First-principles data

BeAg₂SnS₄ [I4̄, #82] / PBEsol (remark: without LO-TO splitting) / maximum zone-center phonon frequency (no LO-TO splitting): 520 cm^-1